AgLaF4 (P-6m2)
functional: GGA-PBEsol
volume: 12.9 Å³/atom